Relaxed structures from a DFT study of randomly placed Ni atoms on Ru sites in Ru (P63/mmc); 12.0 per 100 lattice sites

They can include metastable forms, forms that only their symmetry keeps from distorting, and reference structures, such as a clean host or a free molecule. Many lattices were held, and may come from another functional. Learned potentials proposed many of the starting structures, and made any amorphous part.

A periodic cell (23 Ni and 169 Ru atoms), relaxed in PBEsol with the lattice free:
192
Lattice="5.3226 -9.226 -8.4233 10.6443 0.0018 8.4209 -5.3345 -9.243 8.4344" pbc="T T T"
Ru 5.32 -10.753 -5.257
Ru 4.004 -8.46 -5.268
Ni 6.669 -8.458 -5.261
Ru 2.655 -12.303 -3.157
Ru 5.339 -12.292 -3.151
Ru 3.982 -9.998 -3.154
Ru 9.336 -9.993 -3.152
Ru 2.684 -7.691 -3.157
Ru 5.386 -7.717 -3.158
Ni 7.986 -7.698 -3.159
Ru 6.681 -9.944 -3.146
Ru 4.001 -5.387 -3.149
Ru 2.656 -10.764 -1.054
Ru 5.319 -10.754 -1.058
Ru 1.344 -8.471 -1.053
Ru 9.301 -8.473 -1.051
Ni 11.954 -8.495 -1.058
Ru 5.34 -6.18 -1.051
Ru 2.642 -15.369 -1.043
Ru 1.3 -13.063 -1.038
Ru 4.005 -13.061 -1.038
Ru 6.662 -13.07 -1.039
Ru 7.998 -10.784 -1.033
Ni 10.635 -10.773 -1.047
Ru 4.009 -8.475 -1.046
Ni 6.664 -8.466 -1.033
Ru 2.664 -6.165 -1.042
Ru 8.002 -6.198 -1.05
Ru 4.002 -3.856 -1.041
Ni 1.325 -3.85 -1.047
Ru 9.332 -10.037 1.044
Ru 11.917 -10.026 1.032
Ru 14.62 -9.993 1.048
Ru 0.002 -7.697 1.046
Ru 7.963 -7.728 1.048
Ru 10.64 -7.715 1.042
Ru 13.276 -7.7 1.025
Ru 6.635 -5.401 1.036
Ru 9.307 -5.389 1.038
Ru 1.327 -0.758 1.038
Ru -0.008 -16.938 1.051
Ru 2.639 -16.919 1.073
Ru 1.326 -14.601 1.084
Ru 3.988 -14.619 1.077
Ru 6.66 -14.599 1.094
Ni -0.017 -12.318 1.056
Ru 2.673 -12.293 1.066
Ru 5.311 -12.302 1.083
Ni 7.988 -12.301 1.078
Ni 10.624 -12.296 1.057
Ru 1.333 -10.036 1.074
Ni 4.004 -9.994 1.053
Ru 6.618 -10 1.073
Ru 2.674 -7.725 1.06
Ru 5.309 -7.706 1.065
Ru 1.329 -5.392 1.055
Ru 4.011 -5.392 1.057
Ru -0.001 -3.085 1.055
Ru 2.66 -3.085 1.068
Ru 5.353 -3.07 1.06
Ru 7.984 -10.777 3.149
Ni 10.621 -10.777 3.148
Ru 13.272 -10.771 3.146
Ru 9.288 -8.455 3.147
Ru 10.624 -6.16 3.144
Ru 13.297 -6.165 3.149
Ru 9.298 -3.836 3.15
Ru 3.964 -17.705 3.177
Ru 0.001 -15.41 3.173
Ru 2.67 -15.404 3.18
Ru 5.297 -15.389 3.191
Ru 7.995 -15.401 3.167
Ru -1.31 -13.095 3.167
Ru 1.333 -13.053 3.177
Ru 4 -13.118 3.177
Ru 9.306 -13.064 3.163
Ru 11.947 -13.062 3.166
Ru 6.623 -13.047 3.178
Ru -0.004 -10.809 3.161
Ru 5.285 -10.767 3.171
Ru 2.714 -10.734 3.171
Ru -1.331 -8.47 3.152
Ru 1.344 -8.473 3.16
Ni 3.998 -8.48 3.173
Ru 6.618 -8.458 3.157
Ru 11.976 -8.477 3.154
Ru 0.018 -6.16 3.167
Ru 2.69 -6.165 3.17
Ni 5.309 -6.169 3.163
Ru 7.964 -6.161 3.158
Ru 1.353 -3.868 3.166
Ni 6.651 -3.855 3.165
Ru -1.325 -3.829 3.164
Ru 4.017 -3.831 3.168
Ru 2.665 -1.542 3.184
Ru 5.359 -1.52 3.18
Ru 7.963 -12.314 5.247
Ru 5.316 -16.945 5.28
Ni 7.929 -16.917 5.278
Ni 4.008 -14.656 5.277
Ru 1.359 -14.618 5.272
Ru 6.648 -14.61 5.264
Ni 9.294 -14.606 5.255
Ru 11.951 -14.608 5.274
Ru -2.675 -12.342 5.271
Ru 0.019 -12.331 5.281
Ru 2.691 -12.32 5.276
Ni 5.309 -12.327 5.266
Ru 10.606 -12.268 5.263
Ru -1.318 -10.009 5.279
Ru 1.354 -10.016 5.274
Ni 4.007 -9.986 5.265
Ru 6.633 -10.031 5.256
Ru 9.326 -10.006 5.25
Ru 11.921 -10.037 5.276
Ru -2.684 -7.694 5.266
Ru -0.01 -7.701 5.263
Ru 2.672 -7.711 5.283
Ru 5.29 -7.66 5.27
Ru 7.965 -7.709 5.257
Ru 10.64 -7.699 5.262
Ru -1.342 -5.385 5.271
Ru 1.342 -5.396 5.281
Ru 4.042 -5.366 5.275
Ru 6.605 -5.414 5.256
Ru 9.295 -5.358 5.263
Ru 11.966 -5.371 5.26
Ru 2.663 -3.083 5.291
Ru 7.944 -3.071 5.267
Ru 10.648 -3.064 5.255
Ru 5.33 -3.033 5.272
Ni 6.641 -0.728 5.267
Ru 9.273 -17.69 7.371
Ru 5.304 -15.41 7.357
Ru 7.988 -15.391 7.358
Ru 10.621 -15.384 7.376
Ru 1.319 -13.102 7.394
Ru 4.002 -13.127 7.366
Ru 6.626 -13.072 7.365
Ru 9.313 -13.103 7.366
Ru -2.682 -10.782 7.381
Ru -0.005 -10.784 7.386
Ru 2.681 -10.757 7.386
Ru 5.316 -10.79 7.365
Ru 7.981 -10.765 7.363
Ni 10.632 -10.778 7.365
Ru -4.019 -8.466 7.387
Ru -1.343 -8.478 7.393
Ru 1.339 -8.461 7.372
Ru 3.989 -8.465 7.359
Ru 6.635 -8.468 7.353
Ru 9.316 -8.458 7.371
Ru 0.017 -6.157 7.397
Ni 5.313 -6.152 7.383
Ru 7.951 -6.157 7.361
Ru 2.68 -6.148 7.376
Ru 10.628 -6.147 7.363
Ru 3.999 -3.8 7.387
Ru 6.619 -3.84 7.357
Ru 9.294 -3.827 7.363
Ru 7.933 -1.537 7.374
Ru 10.629 -1.545 7.365
Ru 6.634 -14.632 9.459
Ru 9.299 -14.625 9.485
Ru 2.641 -12.324 9.474
Ru 5.315 -12.307 9.474
Ru 7.984 -12.315 9.457
Ru -1.34 -10.016 9.51
Ru 1.33 -9.987 9.491
Ru 3.988 -9.996 9.472
Ru 6.64 -10.003 9.473
Ru 9.346 -10.021 9.472
Ru 0.009 -7.685 9.507
Ni 2.656 -7.672 9.48
Ru 5.279 -7.664 9.477
Ru 7.96 -7.693 9.469
Ru 3.994 -5.365 9.485
Ru 6.622 -5.386 9.478
Ru 9.309 -5.378 9.47
Ru 7.96 -3.081 9.472
Ru 6.626 -13.088 11.575
Ru 2.626 -10.778 11.591
Ru 5.306 -10.774 11.587
Ru 7.979 -10.768 11.579
Ru 1.346 -8.455 11.61
Ru 3.924 -8.457 11.594
Ru 6.627 -8.466 11.58
Ru 5.3 -6.139 11.581
Ru 7.964 -6.14 11.575
Ru 3.942 -10 13.707
Ru 6.61 -9.991 13.689
Ru 5.272 -7.684 13.686

A periodic cell (23 Ni and 169 Ru atoms), relaxed in PBEsol with the lattice free:
192
Lattice="-7.9889 9.2284 -4.2185 -2.6568 4.6063 12.6269 10.6568 9.2322 -0.0008" pbc="T T T"
Ru -5.349 10.759 -3.159
Ni -2.663 10.769 -3.155
Ru -3.989 13.059 -3.156
Ru -0.031 15.388 -3.161
Ru 2.672 15.391 -3.162
Ru 1.337 17.707 -3.16
Ru -6.651 8.483 -3.145
Ru -1.342 13.088 -3.145
Ru 1.325 5.391 -1.069
Ru -2.656 7.693 -1.05
Ru 1.317 9.999 -1.054
Ru 4.026 10.028 -1.053
Ru 6.652 10.031 -1.057
Ru -5.327 12.283 -1.052
Ru -0.014 12.328 -1.057
Ru 2.666 12.312 -1.053
Ni -1.33 14.613 -1.056
Ru 1.324 14.622 -1.053
Ru 4 14.634 -1.051
Ru 0.006 16.925 -1.063
Ru -1.331 5.349 -1.038
Ru -4.01 5.402 -1.049
Ru -5.345 7.682 -1.04
Ru -0.028 7.694 -1.042
Ru 2.656 7.688 -1.042
Ru -6.635 9.994 -1.041
Ru -3.969 10.041 -1.048
Ru -1.361 10.008 -1.036
Ru -2.648 12.273 -1.044
Ru 5.338 12.266 -1.048
Ru 8.005 12.31 -1.042
Ru 2.695 16.932 -1.049
Ru 5.332 6.159 1.041
Ru 3.972 8.473 1.048
Ru -7.967 10.736 1.049
Ru 2.646 10.778 1.046
Ni 7.979 10.792 1.041
Ru -3.987 13.029 1.04
Ni -1.338 13.07 1.037
Ru 1.326 13.079 1.038
Ru 4.002 13.067 1.041
Ru -2.652 15.365 1.042
Ru 0.002 15.376 1.043
Ru -1.301 17.702 1.033
Ru 1.357 17.678 1.034
Ru 0.021 1.532 1.074
Ru -1.332 3.848 1.054
Ru 1.32 3.852 1.064
Ru -0.047 6.141 1.07
Ru 2.674 6.149 1.06
Ru -2.663 6.163 1.059
Ni -6.638 8.473 1.066
Ru -4.017 8.476 1.058
Ni -1.36 8.465 1.053
Ru 1.298 8.463 1.058
Ru 6.658 8.496 1.056
Ni -2.682 10.747 1.056
Ni -5.345 10.766 1.065
Ru -0.028 10.769 1.063
Ni 5.333 10.77 1.054
Ru -6.612 13.051 1.054
Ru 6.66 13.085 1.052
Ru 2.688 15.416 1.061
Ni 5.332 15.404 1.051
Ru -4.008 5.412 3.143
Ru -2.664 7.728 3.149
Ru 5.33 7.691 3.148
Ni -6.638 9.99 3.139
Ru -4.001 10 3.147
Ru -7.964 12.291 3.122
Ni -5.319 12.279 3.144
Ru -2.658 12.277 3.138
Ru 8.005 12.28 3.141
Ru -3.985 14.589 3.144
Ru -1.325 14.583 3.137
Ru 1.34 14.613 3.143
Ru 4.029 14.63 3.136
Ru -2.657 16.913 3.134
Ru 0.019 16.912 3.147
Ni 2.692 16.926 3.142
Ru 1.353 19.211 3.133
Ru 0.012 3.082 3.187
Ni -1.328 5.385 3.156
Ru 1.323 5.383 3.161
Ru 4.006 5.376 3.167
Ru -5.345 7.69 3.155
Ru -0.054 7.682 3.155
Ru 2.651 7.672 3.159
Ru -1.353 9.955 3.158
Ru 1.333 9.979 3.158
Ru 4.018 9.994 3.16
Ru 6.703 10.048 3.156
Ru 9.289 10.015 3.164
Ru -0.014 12.323 3.15
Ru 2.673 12.305 3.152
Ru 5.324 12.312 3.154
Ru -1.324 3.867 5.24
Ru -2.62 6.174 5.244
Ni -3.997 8.459 5.228
Ru -2.66 10.726 5.238
Ru -7.97 10.752 5.238
Ru -5.328 10.757 5.223
Ru 2.678 10.762 5.246
Ru 5.347 10.769 5.247
Ru -6.627 13.047 5.234
Ru -3.999 13.048 5.244
Ru 1.339 13.048 5.238
Ru -9.322 13.113 5.241
Ru -1.336 13.052 5.249
Ru 4.004 13.079 5.246
Ru -2.657 15.377 5.25
Ru 5.364 15.379 5.244
Ru -4.002 17.683 5.248
Ru 1.385 17.68 5.24
Ru 4.003 17.702 5.23
Ru 0.021 19.991 5.243
Ni 0.012 6.123 5.259
Ru 2.673 6.125 5.269
Ni -1.33 8.443 5.268
Ru 1.31 8.429 5.255
Ru 3.989 8.439 5.257
Ru -0.006 10.745 5.257
Ni 8.022 10.789 5.254
Ru 6.694 13.092 5.25
Ru -5.324 15.375 5.252
Ru 0.005 15.376 5.251
Ru 2.68 15.392 5.257
Ru -1.341 17.686 5.258
Ru -1.298 5.382 7.348
Ru -5.286 7.694 7.348
Ru -3.995 9.947 7.34
Ru -6.651 10.007 7.346
Ru 1.341 9.976 7.349
Ru -7.983 12.308 7.339
Ru -2.652 12.296 7.346
Ru 5.34 12.306 7.349
Ru 3.993 14.611 7.346
Ru 6.677 14.619 7.348
Ru 1.334 5.375 7.371
Ru -2.679 7.704 7.35
Ru 0.018 7.667 7.375
Ru 2.65 7.682 7.355
Ru -1.333 9.973 7.361
Ru 4 9.999 7.365
Ru 6.702 10.012 7.358
Ru -5.314 12.287 7.363
Ru 0.019 12.294 7.358
Ni 2.681 12.301 7.352
Ru 8.025 12.276 7.352
Ru -6.642 14.598 7.362
Ru -4.011 14.609 7.359
Ru -1.323 14.593 7.359
Ru 1.361 14.603 7.351
Ru -5.326 16.907 7.363
Ru -2.665 16.911 7.364
Ru 0.028 16.911 7.364
Ru 2.687 16.902 7.354
Ru -1.322 19.25 7.36
Ru 1.35 19.223 7.358
Ru 0.021 21.54 7.364
Ru 0 6.15 9.471
Ru -2.659 6.152 9.45
Ru -1.317 8.444 9.461
Ni 1.321 8.446 9.47
Ni -3.971 8.454 9.462
Ru -5.322 10.738 9.47
Ru -7.978 10.776 9.468
Ru -2.678 10.764 9.458
Ru 0.014 10.765 9.465
Ru 2.661 10.775 9.463
Ru 5.329 10.782 9.454
Ru -1.33 13.04 9.47
Ru -6.646 13.061 9.482
Ru -3.992 13.079 9.488
Ru 1.348 13.073 9.475
Ru 3.982 13.08 9.475
Ru 6.681 13.08 9.461
Ru -2.663 15.378 9.477
Ru -0.002 15.377 9.468
Ni 2.675 15.375 9.463
Ru 5.336 15.393 9.463
Ru -1.323 17.69 9.47
Ru 1.371 17.675 9.472
Ru 4.022 17.685 9.471
Ni -1.328 5.379 11.568
Ru -2.669 7.678 11.58
Ru 0.013 7.683 11.59
Ru 1.338 9.96 11.575
Ru 4.001 9.993 11.573
Ru 2.661 12.309 11.57
Ru 5.338 12.308 11.575
Ru 6.656 14.622 11.576

A periodic cell (23 Ni and 169 Ru atoms), relaxed in PBEsol with the lattice free:
192
Lattice="1.3267 -2.3082 12.642 -11.9854 -6.9221 0.0053 6.6513 -11.5209 -4.2122" pbc="T T T"
Ru -2.668 -16.88 -3.153
Ru -4.011 -14.591 -3.167
Ru -1.338 -14.579 -3.156
Ru 1.321 -14.586 -3.151
Ni -0.008 -12.281 -3.153
Ru 2.633 -12.266 -3.153
Ru 3.961 -10.004 -3.176
Ru -5.376 -16.876 -3.149
Ru 5.295 -12.266 -3.123
Ru -4.029 -17.659 -1.052
Ru -6.654 -13.09 -1.054
Ru -4.011 -13.06 -1.054
Ru -7.98 -10.8 -1.055
Ru -5.306 -10.762 -1.066
Ru -0.01 -10.758 -1.068
Ni 2.651 -10.754 -1.051
Ru -6.65 -8.456 -1.053
Ru -3.986 -8.469 -1.055
Ru 1.316 -8.456 -1.065
Ru 3.997 -8.479 -1.063
Ru -2.662 -6.144 -1.06
Ru 1.335 -3.846 -1.057
Ni -5.333 -15.37 -1.049
Ru -2.678 -15.361 -1.048
Ru -0.005 -15.345 -1.048
Ru -1.328 -13.047 -1.045
Ru 1.321 -13.047 -1.05
Ru 3.995 -13.011 -1.044
Ru -2.653 -10.767 -1.049
Ni 5.314 -10.749 -1.049
Ru -1.322 -8.452 -1.031
Ru -0.006 -6.16 -1.036
Ru 2.686 -6.171 -1.05
Ni -5.333 -12.305 1.044
Ru 0.007 -12.289 1.037
Ru 2.657 -12.288 1.043
Ru 3.995 -10.01 1.039
Ru -7.993 -7.7 1.047
Ru 2.646 -7.723 1.045
Ru -3.985 -5.354 1.05
Ru -0.007 -3.066 1.047
Ru -5.362 -16.92 1.053
Ru -2.689 -16.903 1.062
Ru -6.646 -14.609 1.054
Ru -4.029 -14.613 1.06
Ru -1.348 -14.575 1.07
Ru 1.359 -14.582 1.071
Ru -7.979 -12.318 1.053
Ru -2.691 -12.28 1.062
Ni 5.316 -12.297 1.071
Ru -9.304 -9.995 1.058
Ru -6.646 -10.005 1.062
Ni -3.989 -9.984 1.055
Ru -1.338 -9.983 1.051
Ru 1.315 -9.988 1.052
Ru -10.667 -7.69 1.063
Ru -5.316 -7.691 1.064
Ru -2.661 -7.669 1.067
Ru 0.018 -7.694 1.053
Ru -6.655 -5.386 1.054
Ru -1.356 -5.389 1.052
Ru 1.341 -5.377 1.054
Ru -2.665 -3.046 1.074
Ru -4.011 -17.687 3.156
Ru -1.344 -17.644 3.164
Ru -5.35 -15.384 3.16
Ru -2.671 -15.388 3.163
Ru 0.028 -15.342 3.161
Ru 2.658 -15.348 3.184
Ru -6.646 -13.071 3.161
Ru -3.993 -13.059 3.167
Ni 1.32 -13.059 3.168
Ru 3.972 -13.062 3.172
Ru 6.598 -13.098 3.164
Ru -1.314 -13.043 3.164
Ru -8.006 -10.791 3.16
Ru -5.297 -10.755 3.163
Ru -2.674 -10.754 3.164
Ru 0.006 -10.75 3.166
Ru 2.65 -10.77 3.158
Ru 5.311 -10.777 3.15
Ru -6.665 -8.453 3.165
Ru -3.959 -8.452 3.16
Ni 1.328 -8.47 3.157
Ru 3.973 -8.469 3.152
Ru -9.332 -8.447 3.177
Ru -1.331 -8.449 3.181
Ru -0.012 -6.161 3.17
Ru 2.64 -6.17 3.154
Ru -7.996 -6.148 3.162
Ru -5.306 -6.138 3.183
Ni -2.668 -6.142 3.156
Ru -3.979 -3.821 3.176
Ru -1.32 -3.845 3.177
Ru 1.307 -3.821 3.15
Ru -0.038 -1.548 3.164
Ru -5.328 -12.31 5.249
Ru -4.03 -19.237 5.258
Ru -5.342 -16.911 5.274
Ni -2.69 -16.917 5.266
Ru 0.001 -16.879 5.282
Ru -6.674 -14.589 5.27
Ru -3.988 -14.613 5.277
Ru -1.319 -14.598 5.264
Ni 1.33 -14.584 5.287
Ru 4.016 -14.645 5.281
Ru -7.985 -12.324 5.252
Ru -2.653 -12.309 5.271
Ru -0.02 -12.315 5.28
Ru 2.635 -12.313 5.272
Ru 5.305 -12.297 5.273
Ru -9.344 -10.001 5.277
Ru -6.676 -9.999 5.266
Ru -3.982 -9.987 5.27
Ru -1.325 -10.008 5.286
Ru 1.33 -9.997 5.286
Ru 3.978 -10.017 5.26
Ru -10.687 -7.71 5.269
Ru -7.988 -7.683 5.276
Ru -5.308 -7.689 5.261
Ni -2.657 -7.66 5.276
Ru 0.007 -7.707 5.268
Ru 2.619 -7.694 5.289
Ru -6.658 -5.37 5.272
Ru -3.972 -5.368 5.283
Ru -1.337 -5.375 5.284
Ru 1.326 -5.369 5.276
Ru -2.628 -3.067 5.268
Ni -0.017 -3.094 5.263
Ru -4.023 -17.654 7.391
Ru -1.356 -17.651 7.381
Ru -5.352 -15.358 7.371
Ru -2.663 -15.381 7.375
Ru 0.043 -15.313 7.398
Ru 2.633 -15.339 7.39
Ni -6.651 -13.088 7.375
Ru -3.997 -13.064 7.379
Ni -1.348 -13.069 7.375
Ru 1.305 -13.071 7.373
Ru 3.963 -13.056 7.372
Ru 6.63 -13.072 7.385
Ru -8.004 -10.785 7.37
Ru -5.335 -10.77 7.382
Ru -2.645 -10.773 7.372
Ru 0.023 -10.795 7.387
Ni 2.666 -10.756 7.358
Ru 5.303 -10.756 7.379
Ru -9.314 -8.472 7.378
Ru -6.66 -8.455 7.369
Ru -3.968 -8.459 7.377
Ru 1.318 -8.494 7.381
Ru -1.338 -8.45 7.397
Ru 4.001 -8.448 7.38
Ru 0.002 -6.157 7.357
Ru 2.674 -6.158 7.374
Ru -5.321 -6.148 7.384
Ru -2.658 -6.132 7.365
Ni -1.338 -3.863 7.37
Ru 1.29 -3.835 7.378
Ru -5.353 -16.909 9.496
Ni -6.664 -14.605 9.49
Ru -3.996 -14.6 9.484
Ru -1.332 -14.573 9.477
Ru -7.995 -12.344 9.487
Ru -5.333 -12.319 9.489
Ru -2.643 -12.304 9.491
Ni -0.018 -12.309 9.489
Ru 2.62 -12.271 9.478
Ru -9.327 -10.015 9.479
Ru -6.681 -9.986 9.486
Ru -3.988 -9.989 9.49
Ru -1.317 -10.007 9.482
Ni 1.309 -9.985 9.497
Ru 3.946 -9.999 9.48
Ru -7.996 -7.662 9.49
Ru -5.324 -7.696 9.485
Ru -2.66 -7.67 9.479
Ru 0.012 -7.692 9.478
Ru 2.661 -7.702 9.479
Ru -3.997 -5.368 9.491
Ni -1.325 -5.384 9.484
Ru 1.309 -5.388 9.473
Ru -0.072 -3.108 9.486
Ru -8.019 -10.769 11.588
Ru -9.335 -8.451 11.595
Ru -6.668 -8.456 11.588
Ru -3.982 -8.44 11.603
Ru -5.337 -6.136 11.587
Ru -2.648 -6.12 11.593
Ru -0.022 -6.134 11.601
Ni -1.347 -3.834 11.614
Ru 1.299 -3.84 11.585
